Calculations on PbZnSn₂Se₄ [#47] (lattice fixed to that of PbCdSn₂Se₄) with r²SCAN yield a mean NN distance of 2.889 angstrom and an average distance from the Zn site to its 6 nearest neighbors of 2.853 angstrom.
With r²SCAN, we obtain for α-boron [#166] (+1.5% strain along the [112̄0] axis, no transverse cell relaxation) a mean NN distance of 1.724 angstrom, a minimum first-shell coordination distance d_min of B of 1.669 angstrom and a maximum distance from B to its first-shell neighbors of 2.073 angstrom.